- AlNiCo2 (space group P4/mmm): MEAM (force field) (remark: doubtful: the cell and its end members may not have kept one structure) mixing energy relative to Ni3Al and Co3Al in the Pm-3m structure 10.59 meV/atom